Computed values

1. CsZnInCl4 (P21/m): r2SCAN+rVV10 elastic stiffness constant C11 27.1 GPa, elastic stiffness constant C12 8.7 GPa, elastic stiffness constant C13 9.6 GPa, elastic stiffness constant C22 36.4 GPa, elastic stiffness constant C23 8.5 GPa, elastic stiffness constant C33 38.8 GPa
2. Mo3SCl7 (Cm): r2SCAN+U+rVV10 net spin moment 0.00 μB per atom
3. CaIrF6 (R-3): r²SCAN elastic stiffness constant C11 25.2 GPa, elastic stiffness constant C12 -0.7 GPa, elastic stiffness constant C13 15.7 GPa, elastic stiffness constant C33 46.2 GPa, elastic stiffness constant C44 26.3 GPa, elastic stiffness constant C14 -12.8 GPa
4. Na2PtBr6 (sodium hexabromoplatinate(IV)) (P21/c): r2SCAN+rVV10 ΔE_hull 0.0 meV per atom, cohesive energy per atom 2.93 eV/atom, density 5.00 g cm⁻³, formation energy with SOC -1.007 eV/atom; vs experiment: Na2PtBr6 (phase not stated): formation enthalpy = -221.8 kcal/mol (298 K)
5. Ag2In2Bi (P4/mbm): r²SCAN (remark: metallic, and in good metals electrons carry most of the heat) ratio of bulk modulus to shear modulus 6.18, longitudinal wave velocity 2.78 km s⁻¹, shear-wave speed cs 1.01 km s⁻¹, average elastic wave velocity vm 1.15 km s⁻¹, Debye temperature 120 K, κ_min 0.33 W/(m K)
6. Ba3In2TeO9 (Immm): r²SCAN electron density-of-states effective mass 0.24 m_e, effective density of states in the conduction band at 300 K 2.9e+18 cm^-3, energy distance from the lowest conduction band to the next 2.87 eV, valence-band hole effective mass 1.3 m_e, valence-band density-of-states effective mass 3.7 m_e, VB effective density of states at 300 K 1.8e+20 cm^-3
7. CuAgGa (C2/m): r²SCAN closest Cu–Ga contact distance 2.54 Å, closest Ag–Ga contact distance 2.69 Å
8. Pd7AgGe2 (I4/mmm): r²SCAN interband ε2 at 0.5 eV 68, interband ε2 at 0.75 eV 44, interband ε2 at 1 eV 36, interband ε2 at 1.25 eV 34, interband ε2 at 1.5 eV 24, interband ε2 at 2 eV 14
9. Sn2MoF8 (P-1): r2SCAN+U+rVV10 elastic stiffness constant C45 -4.8 GPa, elastic stiffness constant C46 5.5 GPa, elastic stiffness constant C56 1.3 GPa
10. Ba2Ti7O16 (R-3): r2SCAN shifted to the HSE06 gap energy at which direct absorption first reaches 1 per micrometre 4.09 eV, computed absorption edge offset above Eg 0.09 eV, energy at which direct absorption first reaches 10 per micrometre 4.26 eV, α_dir(589 nm) 0.00 per μm, maximum theoretical PV efficiency for a 0.5-micrometer-thick absorber (direct absorption only) 0.0 %
11. TaCuZn2 (P4mm): r²SCAN CIELAB lightness 74, a* coordinate in CIELAB color space -2, b* -3, C* (CIELAB color) 3
12. NiSbAsO6 (P-31c): r2SCAN+U occupation n_4s per As atom 0.7, band center ε_4s − E_VBM of occupied As states -9.71 eV, occupation n_4p per As atom 1.1, band center ε_4p − E_VBM of occupied As states -5.60 eV, occupation n_2p per O atom 5.0, band center ε_2p − E_VBM of occupied O states -2.88 eV
13. Ir5In7 (I4mm): r²SCAN density of states at the Fermi energy 0.64 per eV per atom
14. Rh4IrPt7 (P-3m1), Mössbauer signal from 193Ir nuclei: r²SCAN Ir IS vs. Ir metal -0.30 mm/s
15. Na2CaRuO4 (Imma): r²SCAN heat of formation -1.93 eV/atom
16. SrAl2Cl8 (strontium tetrachloroaluminate) (P2/c): r2SCAN+rVV10 valence-band density-of-states effective mass 5.2 m_e, VB effective density of states at 300 K 3e+20 cm^-3, energy spacing of the two uppermost valence bands 0.00 eV